Computed values

Q: What does PBEsol give for a neutral H interstitial in ZrTi2MoN2 (P2/m) (24-atom cell, from the pure elements)?
A: The E_f is -0.57 eV.

Task: estimate the HSE06 result for a neutral Zn antisite on the Te site (site 2 of 6) in ordered Cd0.375Zn0.625Te (Pmm2) (32-atom cell, from the pure elements) (remark: doubtful: it includes the strain energy of another functional's geometry).
Answer: E_f 3.96 eV

Q: What does OFR2 give for a neutral Nb vacancy defect in NbYN2 (Pnma) (32-atom cell, from the pure elements) (remark: doubtful: it includes the strain energy of another functional's geometry)?
A: The E_f is 3.47 eV.

Q: What does OFR2 give for a neutral Sr vacancy defect in Zn2SrGeSi (I4mm) (25-atom cell, from the pure elements) (remark: doubtful: it includes the strain energy of another functional's geometry)?
A: The E_f is 2.77 eV.

Q: What does WC give for a neutral Si vacancy defect (site 2 of 4) in Si4C (C2/m) (30-atom cell, Si-rich) (remark: doubtful: it includes the strain energy of another functional's geometry)?
A: The E_f is 2.12 eV.

Task: estimate the PBEsol result for a neutral Te interstitial in Hg2Zn5Te7 (I-4m2) (28-atom cell, from the pure elements).
Answer: E_f 1.31 eV

Q: What does MACE-MPA-0 (machine-learned potential) give for a neutral Co vacancy (next to 8 Co and 4 Nb) in TaNbCo5Ni (P4/mmm) (32-atom cell, from the pure elements)?
A: The E_f is 2.06 eV.

Q: What does r2SCAN give for a neutral Se self-interstitial in ordered Sn0.5Ge0.5Se (Cm) (48-atom cell, from the pure elements) (remark: doubtful: it includes the strain energy of another functional's geometry)?
A: The E_f is 2.11 eV.

Task: estimate the PET-OMat-S (machine-learned potential) result for a neutral Nb vacancy defect (next to 3 Nb, 12 V and 1 Zr) in V8Nb3Zr (P3m1) (36-atom cell, from the pure elements).
Answer: E_f 4.64 eV

Q: What does PBEsol give for a neutral P antisite on the As site (site 1 of 2) in In6P3As2Sb (P1) (36-atom cell, from the pure elements)?
A: The E_f is -0.02 eV.

Q: What does r2SCAN+rVV10 give for a neutral La vacancy in LaPO4 (P21/c) (24-atom cell, from the pure elements)?
A: The E_f is 16.49 eV.

Q: What does HSE06 give for a neutral Zn antisite on the In site in InZn2Y2 (P4/mbm) (30-atom cell, from the pure elements) (remark: doubtful: it includes the strain energy of another functional's geometry)?
A: The E_f is 0.79 eV.